{"compound": "In2Ga3AlP2As4", "space_group": "P1", "method": "SCAN+rVV10", "Ga₅AlP₂As₄–In₅AlP₂As₄ mixing energy (R3 endmembers as reference) [meV atom⁻¹]": 11.90}